First-principles data

1. antipolar o-HfO2 (001) film (Pbca, freestanding, 6 cation layers thick), indices based on a 10.0 × 5.2 × 5.0 Å unit cell, F substituted for 2 O per 52 Å² on each face, 2 F per O removed: r2SCAN+rVV10 (remark: not checked against measurements) ECN of cation layer 1 from each surface, averaged over the two sides 5.7, ECN of cation layer 2 from each surface, averaged over the two sides 6.8, ECN of cation layer 3 from each surface, averaged over the two sides 6.8
2. a free-standing (110) film of 7 cation layers cut from cubic (Fm-3m) ZrO2, bare, held to its symmetry: r2SCAN+rVV10 (remark: not checked against measurements; keeps its phase only while its symmetry is held) ECN of cation layer 1 from each surface, averaged over the two sides 5.7, ECN of cation layer 2 from each surface, averaged over the two sides 7.6, ECN of cation layer 3 from each surface, averaged over the two sides 7.9, ECN of cation layer 4 from each surface, averaged over the two sides 8.0
3. isolated slab with 8 metal-atom layers built from bulk ferroelectric Pca21 Hf0.5Zr0.5O2 in the (011) orientation, polar c axis, layer-by-layer Hf/Zr ordering, coverage of 4 H2O on each face with 1 H⁺ relocated from the positive to the negative face, both per 37 Å²: r2SCAN+rVV10 (remark: not checked against measurements) effective coordination number CN_eff for cation plane 1, starting from the surface with positive polarization charge 6.4, effective coordination number CN_eff for cation plane 2, starting from the surface with positive polarization charge 6.9, effective coordination number CN_eff for cation plane 3, starting from the surface with positive polarization charge 6.8, effective coordination number CN_eff for cation plane 4, starting from the surface with positive polarization charge 6.8, effective coordination number CN_eff for cation plane 5, starting from the surface with positive polarization charge 6.8, effective coordination number CN_eff for cation plane 6, starting from the surface with positive polarization charge 6.7